First-principles data

Task: estimate the r2SCAN+U result for Ni3InIO8 (P-1).
Answer: volume 13 Å^3/atom